Computed values

Formula  Space group  Functional  Result
C10H16Cl5Cu3N4Se2  C2/c  r²SCAN+rVV10 shifted to the HSE06 gap  optical absorption edge at 10 μm⁻¹ (direct transitions only) 1.71 eV; maximum theoretical PV efficiency for a 0.5-micrometer-thick absorber (direct absorption only) 27.2 %
UCoBa2O6  Fm-3m  r²SCAN+U shifted to the HSE06 gap  optical absorption edge at 10 μm⁻¹ (direct transitions only) 3.97 eV; absorption coefficient at 589 nm from direct transitions 0.00 per μm; maximum theoretical PV efficiency for a 0.5-micrometer-thick absorber (direct absorption only) 0.6 %
BiLiCs2Br6  Fm-3m  r²SCAN shifted to the HSE06 gap with spin–orbit coupling  optical absorption edge at 10 μm⁻¹ (direct transitions only) 3.26 eV; absorption coefficient at 589 nm from direct transitions 0.00 per μm; maximum theoretical PV efficiency for a 0.5-micrometer-thick absorber (direct absorption only) 3.2 %
CrSrAtO6  P312  r²SCAN shifted to the HSE06 gap  optical absorption edge at 10 μm⁻¹ (direct transitions only) 1.56 eV; maximum theoretical PV efficiency for a 0.5-micrometer-thick absorber (direct absorption only) 28.8 %
bixbyite Nd2O3  -  r²SCAN shifted to the HSE06 gap  optical absorption edge at 10 μm⁻¹ (direct transitions only) 5.82 eV; absorption coefficient at 589 nm from direct transitions 0.00 per μm; maximum theoretical PV efficiency for a 0.5-micrometer-thick absorber (direct absorption only) 0.0 %
MnInF3  Pm-3m  r²SCAN+U shifted to the HSE06 gap  optical absorption edge at 10 μm⁻¹ (direct transitions only) 4.24 eV; absorption coefficient at 589 nm from direct transitions 0.00 per μm; maximum theoretical PV efficiency for a 0.5-micrometer-thick absorber (direct absorption only) 0.0 %
NiPbCs2Cl6  Fm-3m  r²SCAN+U+rVV10 shifted to the HSE06 gap  optical absorption edge at 10 μm⁻¹ (direct transitions only) 3.60 eV; absorption coefficient at 589 nm from direct transitions 0.00 per μm; maximum theoretical PV efficiency for a 0.5-micrometer-thick absorber (direct absorption only) 1.3 %
ThCs2At6  Fm-3m  r²SCAN+rVV10 shifted to the HSE06 gap  optical absorption edge at 10 μm⁻¹ (direct transitions only) 3.69 eV; absorption coefficient at 589 nm from direct transitions 0.00 per μm; maximum theoretical PV efficiency for a 0.5-micrometer-thick absorber (direct absorption only) 1.2 %
CdHg3F8  Pm-3m  r²SCAN shifted to the HSE06 gap with spin–orbit coupling  optical absorption edge at 10 μm⁻¹ (direct transitions only) 4.88 eV; absorption coefficient at 589 nm from direct transitions 0.00 per μm; maximum theoretical PV efficiency for a 0.5-micrometer-thick absorber (direct absorption only) 0.9 %
CeRbFr2Cl6  Fm-3m  r²SCAN+U shifted to the HSE06 gap  optical absorption edge at 10 μm⁻¹ (direct transitions only) 7.69 eV; absorption coefficient at 589 nm from direct transitions 0.00 per μm; maximum theoretical PV efficiency for a 0.5-micrometer-thick absorber (direct absorption only) 0.0 %
Cd2RuH6  Fm-3m  r²SCAN shifted to the HSE06 gap  optical absorption edge at 10 μm⁻¹ (direct transitions only) 4.41 eV; absorption coefficient at 589 nm from direct transitions 0.00 per μm; maximum theoretical PV efficiency for a 0.5-micrometer-thick absorber (direct absorption only) 0.0 %
GaRbFr2F6  Fm-3m  r²SCAN shifted to the HSE06 gap  optical absorption edge at 10 μm⁻¹ (direct transitions only) 8.99 eV; absorption coefficient at 589 nm from direct transitions 0.00 per μm; maximum theoretical PV efficiency for a 0.5-micrometer-thick absorber (direct absorption only) 0.0 %
Fr2PdBr5  P4/mmm  r²SCAN+rVV10 shifted to the HSE06 gap  optical absorption edge at 10 μm⁻¹ (direct transitions only) 1.20 eV; maximum theoretical PV efficiency for a 0.5-micrometer-thick absorber (direct absorption only) 28.6 %
RuAgF6  F-43m  r²SCAN shifted to the HSE06 gap  optical absorption edge at 10 μm⁻¹ (direct transitions only) 3.26 eV; absorption coefficient at 589 nm from direct transitions 0.00 per μm; maximum theoretical PV efficiency for a 0.5-micrometer-thick absorber (direct absorption only) 2.9 %
TiCu3LiS4  P-43m  r²SCAN shifted to the HSE06 gap  optical absorption edge at 10 μm⁻¹ (direct transitions only) 3.12 eV; absorption coefficient at 589 nm from direct transitions 0.00 per μm; maximum theoretical PV efficiency for a 0.5-micrometer-thick absorber (direct absorption only) 3.4 %
CdMg3Se4  P-43m  r²SCAN+rVV10 shifted to the HSE06 gap  optical absorption edge at 10 μm⁻¹ (direct transitions only) 4.11 eV; absorption coefficient at 589 nm from direct transitions 0.00 per μm; maximum theoretical PV efficiency for a 0.5-micrometer-thick absorber (direct absorption only) 3.9 %